First-principles data

According to B3LYP-D4/C-PCM, the third intermediate in the aqueous cleavage of the Si-N bond of SiF3-NHSiH3 (a cluster model of silicon nitride) by water (helped by F⁻) (3 further explicit waters, etchant at 1 mol/L, associative path; at this point: adduct) has a Si–N(leaving group) distance of 1.991 Å, a new-bond length d(Si–O) of 1.743 Å and a ∠(new ligand–central atom–leaving group) of 90 °.
At the r²SCAN level, an O atom (bonded to 1 Ga and 3 Zn; 3.85 Å from the defect) at interstitial H (charge +1; as a hydroxyl; nearest metals Zn at 2.6 Å, In at 2.6 Å, In at 2.7 Å, Zn at 2.9 Å and Zn at 3.1 Å) in low-density non-crystalline InGaZnO$_4$ (mass density 5.24 g/cm³) (remark: such values missed their lab check; a learned potential made the glass) shows a ¹⁷O quadrupolar coupling constant C_Q of 2.37 MHz and an EFG asymmetry parameter η of 0.73.
At the transition-state theory on HSE06-D3(BJ)//r2SCAN+rVV10 with a CCSD(T) cluster correction level, the etch step (*O)2SiF2 + HBr(g) → (*O)SiBrF2 + *OH (HBr breaking the Si-O back bond; once the site has reacted with 1 HF) on a-SiO$_2$ surface with OH coverage of 4.1 nm⁻² (at the Si atom initially bonded to two F (1.57, 1.58 Å) and two O (1.60, 1.61 Å), 1.61 Å bond cleaved, 1.45 nm² surface cell) (remark: r2SCAN+rVV10 missed its lab check on barriers; one patch of a glass that a learned potential made; one site of one small amorphous model; the surface is metastable, as it has a lower form) shows a log10 of the rate of passage through the TS in s⁻¹ per free site from the gas-phase reactant at 1 Torr and 25 °C of -17.8, a log10 of the rate of passage through the TS in s⁻¹ per free site from the gas-phase reactant at 1 Torr and 250 °C of -9.3, a log10 of the rate of passage through the TS in s⁻¹ per free site from the gas-phase reactant at 1 Torr and 600 °C of -4.7, a log10 k (k in s⁻¹, reaction from the adsorbed state, 25 °C) of -14.9, a log10 k (k in s⁻¹, reaction from the adsorbed state, 250 °C) of -3.4 and a log10 k (k in s⁻¹, reaction from the adsorbed state, 600 °C) of 2.6.
At the harmonic transition-state theory on rev-vdW-DF2 level, MoCl$_5$(a) → MoCl$_4$(a) + Cl(a) on the Mo(110) facet (remark: this method missed its lab check on barriers; the path may rise further; it probably has a faster way to split; only an estimate, as no saddle converged; further bonds break past the saddle) shows a log10 of the forward rate constant in s⁻¹ at 200 °C of 12.5, a log10 of the forward rate constant in s⁻¹ at 300 °C of 12.5, a log10 of the forward rate constant in s⁻¹ at 400 °C of 12.4, a lg(k$_{rev}$/s⁻¹) at 300 °C, site-normalised, unit coverages of 0.7 and a log10 of the fraction of gas-phase collisions with the surface that lead to reaction at 300 °C of 0.0.
At the rev-vdW-DF2 level, the reaction Ir(acac)3* → Ir(acac)2* + acac* on Ir(111) precovered with 5.0 O per nm² (1.61 nm² cell, acac: acetylacetonate) (remark: this method missed its lab check on clean surfaces' barriers; the clean surface was searched harder than the layer; DFT didn't follow the whole path; the clean surface's value is doubtful) shows a ΔΔE_TS (covered − clean, each vs. gas phase) of 0.40 eV.
At the binary-encounter-Bethe (BEB) theory on Hartree-Fock orbitals with an ωB97M-V threshold level, gaseous SiH3Cl (name: chlorosilane) (remark: not checked against measurements) shows an electron-impact ionisation rate coefficient for Maxwellian electrons at kT = 2 eV of 1.2e-16 m³/s, an electron-impact ionisation rate coefficient for Maxwellian electrons at kT = 3 eV of 1.3e-15 m³/s, an electron-impact ionisation rate coefficient for Maxwellian electrons at kT = 5 eV of 9.5e-15 m³/s and an electron-impact ionisation rate coefficient for Maxwellian electrons at kT = 10 eV of 5.3e-14 m³/s.
At the r2SCAN+rVV10 level, the reaction CH3(g) + H* → CH4(g) (abstraction by a radical) at a surface C atom on H-covered diamond(001)-2×1 (1.01 nm² simulation cell) shows a difference in zero-point energy between the transition state and the adsorbed state of -0.08 eV, a zero-point vibrational contribution to the energy of the activated complex, relative to the separated reactants of -0.04 eV, a zero-point vibrational contribution to ΔE$_{ads}$ in the pre-reaction state of 0.04 eV and a zero-point vibrational contribution to the energy of reaction, from isolated reactants to isolated products of 0.06 eV.
At the rev-vdW-DF2//r2SCAN+rVV10 level, a full inhibitor layer of acetylacetone (enol) (bound by Hacac + NH2* → C5H7O2* + NH3) on NH$_2$/NH-terminated amorphous Si$_3$N$_4$ (4.3 NH$_2$/nm², 4.3 NH/nm²) (1.16 nm² surface unit cell, packing density 3.4 molecules/nm²) (remark: r2SCAN+rVV10 missed its lab check on layers' densities and losses; one patch of a glass that a learned potential made; the slab has a lower form; this layer may not form) shows a mean per-molecule reaction energy (ΔE) of -0.21 eV and a reaction energy for returning the most weakly bound molecule to the layer of 0.03 eV.